With GGA-PBE, we obtain for a neutral W-on-Mo antisite in W2MoC3 (P-6m2) (24-atom cell, from the pure elements) a defect formation enthalpy ΔH$_f$ of 0.0 eV.
Calculations on a neutral Bi vacancy defect in tetragonal BaSrBiCl (P4/mmm) (32-atom supercell, elemental reference states) with r²SCAN yield a defect formation enthalpy ΔH$_f$ of 2.9 eV.
With GGA-PBEsol, we obtain for a neutral Ti-on-Zr antisite in ZrTiO4 (Pmc21) (24-atom cell, from the pure elements) a defect formation enthalpy ΔH$_f$ of 0.6 eV.
With LDA, we obtain for neutral Pb on the Au site in tetragonal Au$_2$Pb (I4$_1$/amd) ((001) biaxial strain ε = -0.8%, 24-atom cell, Pb-rich limit) (remark: doubtful: it includes the strain energy of another functional's geometry) a defect formation enthalpy ΔH$_f$ of -0.2 eV.
With LDA, we obtain for a neutral Cr vacancy defect in C15 NbCr$_2$ (Fd$\bar{3}$m) (niobium-rich, 24 atoms/cell) (remark: doubtful: it includes the strain energy of another functional's geometry) a defect formation enthalpy ΔH$_f$ of 3.1 eV.
Calculations on a neutral Cd vacancy defect in stannite copper cadmium germanium selenide (32-atom supercell, elemental reference states) with r²SCAN yield a defect formation enthalpy ΔH$_f$ of 1.9 eV.
Calculations on a neutral O vacancy defect (5-fold site) in tetragonal HgBa$_2$CuO$_4$ (P4/mmm) (32-atom supercell, elemental reference states) with MACE-MPA-0 (machine-learned potential) yield a defect formation enthalpy ΔH$_f$ of 2.5 eV.
Calculations on a neutral O vacancy defect in monoclinic TiSiN$_2$O (Cc) (30-atom supercell, elemental reference states) with SevenNet-l3i5 (machine-learned potential) yield a defect formation enthalpy ΔH$_f$ of 6.2 eV.
Calculations on the neutral La self-interstitial in monoclinic LaScSi$_2$O$_7$ (C2) (33-atom supercell, elemental reference states) with GGA-PBEsol (remark: doubtful: it includes the strain energy of another functional's geometry) yield a defect formation enthalpy ΔH$_f$ of 3.6 eV.
With PET-OMat-S (machine-learned potential), we obtain for a neutral Ni-on-Si antisite in NiSi2 (Fm-3m) (24-atom cell, Ni-rich) a defect formation enthalpy ΔH$_f$ of -0.9 eV.
With GGA-PBEsol, we obtain for a neutral As vacancy defect (site 4 of 4) in monoclinic ordered GaAs$_{0.8}$Sb$_{0.2}$ (Cm) (30-atom supercell, elemental reference states) a defect formation enthalpy ΔH$_f$ of 2.9 eV.
Calculations on neutral O at an interstitial site in trigonal HfSeTe (P3m1) (27-atom supercell, elemental reference states) with PBE+D3(BJ) (remark: doubtful) yield a defect formation enthalpy ΔH$_f$ of -1.9 eV.
With r²SCAN, we obtain for a neutral Ti vacancy (site 1 of 2) in Ti2Si3C5 (R3m) (40-atom cell, from the pure elements) (remark: doubtful: it includes the strain energy of another functional's geometry) a defect formation enthalpy ΔH$_f$ of 7.7 eV.
With GGA-PBEsol, we obtain for a neutral N vacancy defect (next to 3 Al, 2 Sc and 1 Y) in triclinic YScAlN$_3$ (P1) (24-atom supercell, elemental reference states) (remark: doubtful: it relaxed to a cell whose proportions differ from the given one's by over 8%) a defect formation enthalpy ΔH$_f$ of 3.2 eV.
With GGA-PBEsol, we obtain for the neutral point defect Ge(S) in Ge3SSeTe (P3m1) (24-atom supercell, referenced to the pure elements) a defect formation enthalpy ΔH$_f$ of 1.3 eV.
Calculations on a neutral Ge interstitial in GeSb2Te4 (R3m) (28-atom cell, from the pure elements) with PET-OMat-S (machine-learned potential) (remark: doubtful: it includes the strain energy of another functional's geometry) yield a defect formation enthalpy ΔH$_f$ of 1.3 eV.